Computed values

Crystal; Symmetry; Theory; Result
C₂₀H₁₇NO₂; P1; HSE; calculated band gap E_g 3.28 eV
Al₄FeCr; P4/mmm; r²SCAN; "main component V_zz of the EFG tensor at Cr 1.12 ×10²¹ V/m²; EFG asymmetry parameter η at the Cr site 0.09; unsigned quadrupole coupling constant (QCC) of Cr 4.06 MHz; maximum chromium nuclear quadrupole resonance (NQR) frequency 2.03 MHz; main component V_zz of the EFG tensor at Fe -3.04 ×10²¹ V/m²; EFG asymmetry parameter η at the Fe site 0.00"
CaHfPt; P4/nmm; r²SCAN; "wavelength of the reflectance dip 420 nm; reflectivity at the bottom of the spectral dip 24 %"
Cr₂LiRb₃O₈; P-3m1; r²SCAN; "m_h* (ab plane) 7.3 m_0; c-axis hole effective mass 4.8 m_0"
CuF3; P6322; r²SCAN; "elastic stiffness constant C11 146 GPa; elastic stiffness constant C12 55.4 GPa; elastic stiffness constant C13 71.0 GPa; elastic stiffness constant C33 178 GPa; elastic stiffness constant C44 76.8 GPa"
Cu₄Dy₃Si₄; Immm; r²SCAN; formation energy from the elements -0.69 eV/atom
Y3Pd2Al4; C2/m; r²SCAN; "plasma frequency 2.77 eV; root mean square (RMS) electron velocity on the Fermi surface 4.07 ×10⁵ m/s; resistivity–mean free path product (ρλ) 28.4 ×10⁻¹⁶ Ω m²; minimum plasma energy ħω_p 2.14 eV; maximum Drude plasma frequency 3.61 eV; product of resistivity and electron mean free path along the most favourable axis 18.6 ×10⁻¹⁶ Ω m²"
CaIn2As2; R-3m; r2SCAN + SOC; "magnitude of the valence-band spin splitting 0.00 meV; VB spin-splitting coefficient α 0.00 eV Å; conduction-band spin splitting 0.00 meV; linear spin-splitting coefficient of the conduction band 0.00 eV Å"
Al₈W₃; C2/m; r²SCAN; "n(W 5d) per atom summed over filled states 5.5; band center ε_5d − E_F of occupied W states -2.34 eV; n(Al 3p) per atom summed over filled states 2.1; band center ε_3p − E_F of occupied Al states -4.21 eV"
Rh₂VHf₃; P4/mmm; r²SCAN; "average Bader volume per Hf atom 14.9 Å3; average Bader volume per V atom 17.0 Å3; average Bader volume per Rh atom 21.7 Å3"
PdLaSbH; P3m1; r²SCAN; "n(Sb 5s) per atom summed over filled states 1.5; band center ε_5s − E_F of occupied Sb states -9.51 eV; n(Sb 5p) per atom summed over filled states 3.6; band center ε_5p − E_F of occupied Sb states -2.55 eV; n(H 1s) per atom summed over filled states 1.1; band center ε_1s − E_F of occupied H states -5.08 eV"
Pd₅Ca; P6/mmm; r²SCAN; "elastic stiffness constant C11 186 GPa; elastic stiffness constant C12 91.3 GPa; elastic stiffness constant C13 93.8 GPa; elastic stiffness constant C33 243 GPa; elastic stiffness constant C44 52.1 GPa"
CsPaTe2; R-3m; r2SCAN+rVV10; maximum spin moment within an atomic sphere 1.49 μB
Sc₆NiBr₁₀; P-1; r2SCAN+rVV10; "electron density-of-states effective mass 2.5 m_0; conduction-band effective DOS at room temperature 1e+20 cm^-3; energy offset of the second conduction band from the first 0.00 eV; effective mass (holes) 2.4 m_0; hole DOS effective mass 3.4 m_0; VB effective density of states at room temperature 1.6e+20 cm^-3"
Mn₅CoS₈; F-43m; r²SCAN; "modulus of rigidity (G) 19.9 GPa; modulus of elasticity 54.6 GPa; Poisson's ratio σ 0.37; ρ 3.89 g cm⁻³; bulk modulus (K) 71.9 GPa; universal anisotropy index (5G_V/G_R + K_V/K_R − 6) 5.8"
Ca2CuP; Amm2; r²SCAN; "Ca 3d partial density of states at the Fermi level per eV per Ca atom 0.28; Cu 3d partial density of states at the Fermi level per eV per Cu atom 0.046; P 3p partial density of states at the Fermi level per eV per P atom 0.21"